r2SCAN gives orthorhombic InMg2N4Sb (Pmn2_1) an electron effective mass m* of 0.18 m₀.
r2SCAN+rVV10 gives trigonal BaNa2S2 (P-3m1) an electron effective mass m* of 0.68 m₀.
r2SCAN+rVV10 gives orthorhombic H4NO3V (Pbcm) an electron effective mass m* of 4.30 m₀.
r2SCAN+rVV10 predicts that cubic stannic iodide (P-43m) has an electron effective mass m* of 0.30 m₀.
r2SCAN+rVV10 predicts that orthorhombic BrCl2HgRb (Cmcm) has an electron effective mass m* of 0.49 m₀.
r2SCAN+rVV10 gives monoclinic silicon(II) chloride (C2/c) an electron effective mass m* of 2.70 m₀.
r2SCAN gives monoclinic CaF5Sb (C2/c) an electron effective mass m* of 2.80 m₀.
r2SCAN predicts that KVO(SO4)2 (P212121) has an electron effective mass m* of 2.80 m₀.